Simulation summary

- Mn3ZnN [No. 221]: PBEsol DOS near EF (about ±0.2 eV) 0.789 states/eV per atom, spin polarization near EF -16.53 %, maximum local spin moment 1.295 μ_B, directionally averaged bare plasma frequency 4.083 eV, direction-averaged resistivity scaling figure of merit (ρ0λ) 9.081 10⁻¹⁶ Ω m² [experimental value: ordered moment 1 μB (cubic, for Mn, 4.2 K, Mn II site)]
- BaZrGe2 [Pmn21], -2% uniaxial strain along [010]: PBEsol DOS near EF (about ±0.2 eV) 0.616 states/eV per atom, energy difference ΔE with respect to the unstrained lattice 2.944 meV atom⁻¹, stress along the uniaxial loading direction (positive for tension) -1.821 GPa
- ordered Cr3Ga0.5Al0.5 [No. 200], lattice fixed to that of Mo6GaAl: PBEsol (remark: doubtful) DOS near EF (about ±0.2 eV) 0.877 states/eV per atom
- beta-WB [Cmcm]: r2SCAN DOS near EF (about ±0.2 eV) 0.373 states/eV per atom, average band velocity magnitude at EF 7.029 10⁵ m/s
- TlGaSTe [No. 69]: AM05 DOS near EF (about ±0.2 eV) 0.224 states/eV per atom
- TiTaRu2 [No. 123], +1% (001) biaxial strain, out-of-plane dimension fixed: PBEsol (remark: doubtful: the average over energy may be far from the value at the Fermi level itself, and can even change the other way) DOS near EF (about ±0.2 eV) 0.817 states/eV per atom
- CuGeSb2S5 [P3m1], -0.5% biaxial strain in the (0001) plane: rev-vdW-DF2 DOS near EF (about ±0.2 eV) 0.461 states/eV per atom, energy difference ΔE with respect to the unstrained lattice 0.365 meV atom⁻¹, avg. in-plane stress (+ = tension) -0.540 GPa
- Sn2GeSi [Pmm2]: r2SCAN+D3(BJ) (remark: doubtful) DOS near EF (about ±0.2 eV) 0.032 states/eV per atom
- SbBN2 [No. 187]: LDA DOS near EF (about ±0.2 eV) 0.399 states/eV per atom, average band velocity magnitude at EF 3.778 10⁵ m/s
- Pt2Mo-type VNi2 [No. 71], +1% axial strain in the [100] direction: SCAN DOS near EF (about ±0.2 eV) 0.834 states/eV per atom, average band velocity magnitude at EF 3.497 10⁵ m/s
- HfTe2 [No. 164], +2% (0001) biaxial strain, out-of-plane dimension fixed: PBE+rVV10L DOS near EF (about ±0.2 eV) 0.241 states/eV per atom, average band velocity magnitude at EF 4.006 10⁵ m/s, energy difference ΔE with respect to the unstrained lattice 5.873 meV atom⁻¹, avg. in-plane stress (+ = tension) 1.567 GPa
- Fe6NiPt [No. 123]: PBEsol DOS near EF (about ±0.2 eV) 0.983 states/eV per atom, spin polarization near EF -58.14 %, maximum local spin moment 2.676 μ_B
- PdAuAg6 [P4/mmm]: LDA DOS near EF (about ±0.2 eV) 0.236 states/eV per atom
- InPb [Pm-3m]: r2SCAN DOS near EF (about ±0.2 eV) 0.492 states/eV per atom, average band velocity magnitude at EF 13.37 10⁵ m/s
- ZrHf2Nb2N5 [Imm2]: r2SCAN DOS near EF (about ±0.2 eV) 0.385 states/eV per atom
- A15 V3Si [No. 223]: LAK DOS near EF (about ±0.2 eV) 1.396 states/eV per atom